PET-MAD-S 1.6 (machine-learned potential) run on nickel germanide Ni5Ge3 (C2/c, #15), -3% biaxial strain in the (100) plane, other dimensions held finished: strain energy Es = 26.03 meV/atom, average in-plane stress (tensile positive) = -12.52 GPa
GW (G0W0@PBE) run on scandium aluminum oxide ScAl3O6 (R3, #146) finished: theoretical VBM–CBM gap = 8.0 eV
r²SCAN+D3(BJ) run on white tin (Sn) finished: average DOS within approximately ±0.2 eV of the Fermi level = 0.434 states/eV per atom, mean Fermi speed = 13.53 10⁵ m/s
MACE-MPA-0 (machine-learned potential) run on InAl3SbAs3 (Cm) finished: wavenumber of the lowest-lying optical phonon at the Brillouin zone centre (negative if imaginary) = 70.10 1/cm
WC+SOC run on Ti-Al compound TiAl (Pnma, #62) finished: average DOS within approximately ±0.4 eV of the Fermi level = 0.711 states/eV per atom
PET-OMat-S (machine-learned potential) run on scandium lead carbide Sc3PbC (Pm-3m, #221) finished: cell volume per atom = 19 Å^3/atom
MACE-MPA-0 (machine-learned potential) run on ordered Hf0.75Ti0.25O2 (Pm-3m, #221) finished: cell volume per atom = 11 Å^3/atom
DFT (PBE) run on ZrS2, sheet finished: avg. NN distance rNN = 2.574 Å, thickness between the outermost atoms = 2.899 Å, lattice parameter along the a axis = 3.683 Å, mean Zr-site bond distance (CN = 6) = 2.574 Å
DFT (PBE) run on ordered In0.5Ga0.5N (Pmc2_1, #26) finished: cell volume per atom = 14 Å^3/atom
PBE+D3 run on Al4PSb3 (Pmm2) finished: mh* (harmonic average over directions) = 0.333 mₑ
DFT (PBEsol) run on Pb-Bi compound PbBi5 (P-62m, #189), at 3 GPa (remark: doubtful) finished: average DOS within approximately ±0.2 eV of the Fermi level = 0.535 states/eV per atom
DFT-LDA run on In2AlN3 (P-3m1), at 8 GPa (remark: doubtful) finished: mh* (harmonic average over directions) = 0.661 mₑ